Computed values

## tetragonal ordered PbW0.5Mo0.5O4 [I-4, no. 82]
r²SCAN+rVV10 results
self-trapped hole (STH) binding energy: 0.22 eV
hole polaron level above the VBM: 0.88 eV

## orthorhombic SrNa2GeS4 [Fmm2, no. 42]
r²SCAN results
self-trapped hole (STH) binding energy: 0.21 eV
hole polaron level above the VBM: 1.09 eV

## Y2AgGaO5 [P31m]
r²SCAN results
self-trapped hole (STH) binding energy: 0.22 eV
hole polaron level above the VBM: 1.52 eV

## triclinic K3S2H3Se [P-1, no. 2]
r²SCAN results
self-trapped hole (STH) binding energy: 0.50 eV
hole polaron level above the VBM: 2.16 eV

## tetragonal BeZnO2 [I-42d, no. 122]
r²SCAN results
self-trapped hole (STH) binding energy: 0.22 eV
hole polaron level above the VBM: 0.95 eV

## orthorhombic Al6BeLi4SiO8N4 [Pmn21, no. 31]
r²SCAN+rVV10 results
self-trapped hole (STH) binding energy: 0.47 eV
hole polaron level above the VBM: 1.83 eV

## AlWO4F [C2/c]
r²SCAN+rVV10 results
self-trapped hole (STH) binding energy: 0.48 eV
hole polaron level above the VBM: 1.58 eV

## monoclinic SF8 [C2/c, no. 15]
r²SCAN+rVV10 results
self-trapped hole (STH) binding energy: 0.34 eV
hole polaron level above the VBM: 0.67 eV
hole polaron hopping barrier: 0.00 eV

## tetragonal ZnSeO4 [I-4, no. 82]
r²SCAN results
self-trapped hole (STH) binding energy: 0.74 eV
hole polaron level above the VBM: 2.19 eV

## Rb2GeS3 [C2/m]
r²SCAN+rVV10 results
self-trapped hole (STH) binding energy: 0.32 eV
hole polaron level above the VBM: 1.09 eV

## TlY(C2O4)2·4H2O [I41/a]
r²SCAN results
self-trapped hole (STH) binding energy: 1.22 eV
hole polaron level above the VBM: 2.91 eV

## cubic InZn4Rb3F12 [Im-3m, no. 229]
r²SCAN+rVV10 results
self-trapped hole (STH) binding energy: 1.43 eV
hole polaron level above the VBM: 3.02 eV

## orthorhombic AgB3O5 [Pna21, no. 33]
r²SCAN results
self-trapped hole (STH) binding energy: 0.55 eV
hole polaron level above the VBM: 1.39 eV

## triclinic ordered Zn2Ga0.5Al2.5S6 [P1, no. 1]
r²SCAN results
self-trapped hole (STH) binding energy: 1.05 eV
hole polaron level above the VBM: 2.24 eV

## monoclinic Mg2As2O7 [P21/c, no. 14]
r²SCAN results
self-trapped hole (STH) binding energy: 1.14 eV
hole polaron level above the VBM: 3.03 eV
depth of the small hole polaron state localised on oxygen: 3.03 eV

## orthorhombic K4Na2O6 [Pbca, no. 61]
r²SCAN results
self-trapped hole (STH) binding energy: 1.28 eV
hole polaron level above the VBM: 2.51 eV